Computed values

| formula | case | functional | remark | result |
|---|---|---|---|---|
| I-adsorbed Al(111) (θ = 3.6 I/nm², initially adsorbate-free surface) | removal of one surface atom as Al(g), cell area 0.83 nm² | RPBE//r2SCAN+rVV10 | not checked against measurements; an upper bound | E<sub>removal</sub> (easiest site found, any ligands from the surface) 3.44 eV |
| free pair of neutral chromium and krypton atoms | lowest state found, E(AB) − E(A) − E(B) | scalar-relativistic CCSD(T) | not checked against measurements | potential energy of interaction with the atoms 0.4 Å apart 2789.8 eV; potential energy of interaction with the atoms 0.45 Å apart 1965.8 eV; potential energy of interaction with the atoms 0.5 Å apart 1434.4 eV; potential energy of interaction with the atoms 0.6 Å apart 825.8 eV; potential energy of interaction with the atoms 0.7 Å apart 500.9 eV; potential energy of interaction with the atoms 0.8 Å apart 309.1 eV |
| oxygen vacancy in amorphous indium–gallium–zinc oxide (In:Ga:Zn atomic ratio 1:3:2) | structure 7, 168 atoms per cell | DD-PBE0 + transition-state theory with r2SCAN prefactors | a learned potential made the glass; not checked against measurements | log10 D (cm²/s) at 100 °C, q = +2 -19.9; log10 D (cm²/s) at 200 °C, q = +2 -15.9; log10 D (cm²/s) at 300 °C, q = +2 -13.3; log10 D (cm²/s) at 400 °C, q = +2 -11.5 |
| solid Y2(C4H14NSi2)6 (C4H14NSi2 has SMILES C[SiH](C)[N-][SiH](C)C) | molecular solid, P-1, 2 f.u. per primitive cell | rev-vdW-DF2 | this method missed its lab check on differences between like compounds; melting and decomposition are ignored; this method overstates metal-organics' vapor pressures, on average over tenfold; this functional's sublimation energies depend on the pseudopotentials | log₁₀(P<sub>sat</sub>/Pa) at 25 °C -6.0; log₁₀(P<sub>sat</sub>/Pa) at 100 °C -0.3; log₁₀(P<sub>sat</sub>/Pa) at 150 °C 2.4; log₁₀(P<sub>sat</sub>/Pa) at 200 °C 4.5; T<sub>subl</sub> at p<sub>sat</sub> = 1 Torr 418 K |
| non-crystalline In-Zn oxide of metal composition In:Zn = 1:3 | O atom (bonded to 2 In and 2 Zn; 3.69 Å from the defect) at interstitial H (charge +1; as a hydroxyl; nearest metals Zn at 2.4 Å, Zn at 2.4 Å, Zn at 2.5 Å, Zn at 2.9 Å and Zn at 2.9 Å) | LAK on r2SCAN geometries | such values missed their lab check; a learned potential made the glass | ¹⁷O quadrupolar coupling constant C_Q 2.41 MHz |
| gas-phase reaction PH2(NEt2) → PH + HNEt2 | - | transition-state theory on ωB97M-V//PBE0-D3(BJ) | not checked against measurements; the products need a change of spin | base-10 logarithm of the high-pressure limiting rate constant (in s⁻¹) at 200 °C -10.6; base-10 logarithm of the high-pressure limiting rate constant (in s⁻¹) at 300 °C -6.4; base-10 logarithm of the high-pressure limiting rate constant (in s⁻¹) at 400 °C -3.5 |
| a-SiO<sub>2</sub> (4.1 OH/nm²) | reaction O-H* + Al(iBu)3 → O-Al(iBu)2* + isobutane (Al(iBu)3 = triisobutylaluminium), 1.45 nm² supercell, gas pressure 10 Pa | transition-state theory on r2SCAN+rVV10 | this method missed its lab check on sticking probabilities; one patch of a glass that a learned potential made; the adsorbed and transition states count from slightly different forms of the surface; the reference surface relaxed to a lower form; the slab has a lower form | lg(r<sub>net</sub> / s⁻¹) per site, competing pathways excluded, T = 150 °C 4.3; lg(r<sub>net</sub> / s⁻¹) per site, competing pathways excluded, T = 250 °C 4.2; lg(r<sub>net</sub> / s⁻¹) per site, competing pathways excluded, T = 350 °C 4.2; lg(r<sub>net</sub> / s⁻¹) per site, competing pathways excluded, T = 450 °C 3.9 |
| gas-phase oxygen transfer Ir(acac) + N2O → IrO(acac) + N2 | acac: acetylacetonate | ωB97M-V//ωB97X-D3(BJ) | this method missed its lab check on transition metals' reaction enthalpies; strong spin-orbit coupling is left out | ΔH<sub>rxn</sub> at 298 K -336.9 kJ mol⁻¹; ΔG<sub>r</sub> at 1 bar and 100 °C -341.3 kJ mol⁻¹; ΔG<sub>r</sub> at 1 bar and 200 °C -342.3 kJ mol⁻¹; ΔG<sub>r</sub> at 1 bar and 300 °C -343.3 kJ mol⁻¹; ΔG<sub>r</sub> at 1 bar and 400 °C -344.4 kJ mol⁻¹ |
| a free-standing (100) film of 6 cation layers cut from polar orthorhombic (Pca21) Hf0.5Zr0.5O2 | polar axis c, Hf and Zr in alternate planes, 1×2 cell, bare, doped with 2 La for Hf and 1 O vacancy per 51 Å² cell, dopants in the outermost cation layer at the face with the lower vacuum level before doping | r2SCAN+rVV10 | not checked against measurements; the doped film is only metastable | mean effective co-ordination number of lanthanum 5.05; mean distance from La to its bonded neighbours 2.379 Å; average Bader charge on the lanthanum atoms 2.13 e; shortest La–La distance 4.29 Å; minimum La–oxygen vacancy separation 2.07 Å; average change in the vectors between bonded atoms far from any dopant 0.04 Å |
| amorphous InGaZnO<sub>4</sub> | O atom (neighbours Zn at 1.93 Å (which has 4 O), In at 2.06 Å (6 O), In at 2.12 Å (5 O)), non-defective cell, melt-quench realization 2, spectrum broadened by 1 eV, photon energies calibrated using the experimental ZnO peak | LAK with a full core hole on r2SCAN geometries | such values missed their lab check; a learned potential made the glass | O K-edge absorption onset at a cross section of 0.25 Mb 531.23 eV; O K-edge XAS centroid (528–548 eV) 538.26 eV; X-ray absorption peak energy E<sub>p</sub> (O K edge, 1st of 4 peaks) 534.1 eV; O K-edge XAS peak position (peak 2 of 4) 537.6 eV; O K-edge XAS peak energy E<sub>peak</sub> (3rd of 4) 542.7 eV; energy of the 4th of 4 peaks in the oxygen K-edge X-ray absorption spectrum 546.6 eV |
| Ru(0001) (clean surface) | ordered monolayer of the thiol C7H8S (R-SH → RS* + ½ H2, R = benzyl), 4.54 × 10¹⁴ molecules/cm², 2 per cell | rev-vdW-DF2 | this kind of calculation missed its lab check; such changes were mostly too negative | work function change upon coating -1.79 eV |
| substrate-free HfO<sub>2</sub> film with a thickness of 8 cation layers, cut parallel to the (011) plane of the polar Pca21 crystal | polarized along c, with Cl⁻ and H⁺ adsorbed on the positive and negative surfaces respectively, each at a coverage of 1 per 37 Å² | r2SCAN+rVV10 | not checked against measurements | interlayer relaxation between cation layers 7 and 8 relative to the bulk (numbered from the positive polar surface) -9.8 % |
| reaction Ni(CH2CHCH2)(Cp)* → Ni(CH2CHCH)(Cp)* + H* on Al/Ni-terminated NiAl(110) precovered with 2.1 CH2CHCH2 per nm² | A = 0.94 nm² | r2SCAN+rVV10//rev-vdW-DF2 | the same calculation in rev-vdW-DF2 missed its lab check on clean surfaces' barriers | energy barrier for the surface reaction from the adsorbed initial state 1.29 eV; transition-state level on the energy profile, with the gas-phase reactant as zero 0.51 eV; coverage-induced shift of the transition-state energy from its clean-surface value, both relative to the gas phase 0.28 eV |
| cubic diindium trioxide | Y substitutional on In, most favourable atomic arrangement for each defect charge | HSE06 | the supercell may bias an open shell's anisotropy; not checked against measurements | (+1/0) charge transition level above the VBM at -1.5% hydrostatic volume change 0.136 eV; (+1/0) charge transition level above the VBM at +1.5% hydrostatic volume change 0.181 eV; (+1/0) transition level above the valence band maximum under -2% biaxial (001) in-plane strain, for the lowest-energy orientation 0.215 eV; (+1/0) transition level above the valence band maximum under +2% biaxial (001) in-plane strain, for the lowest-energy orientation 0.222 eV; ε(+1/0) − E<sub>VBM</sub> for the lowest-energy orientation under [110] uniaxial stress at -1% strain 0.188 eV; ε(+1/0) − E<sub>VBM</sub> for the lowest-energy orientation under [110] uniaxial stress at +1% strain 0.161 eV |
| dissociation of adsorbed MoO(NH)(OH)Cl<sub>2</sub> into adsorbed Mo(NH)(OH)Cl<sub>2</sub> and O on Mo/N-terminated β-Mo<sub>2</sub>N(001) | - | rev-vdW-DF2 | this method puts whole depositions too far uphill; the program warned about an electronic state | ΔE<sub>r</sub> (each adsorbed species calculated separately) -0.18 eV |
| surface reaction CHNH_ads → HCN_ads + H_ads on CoAl(110), Al/Co termination | - | r2SCAN+rVV10//rev-vdW-DF2 | not checked against measurements; the slab's lower magnetic state isn't used | ΔE<sub>r</sub> (each adsorbed species calculated separately) -0.59 eV |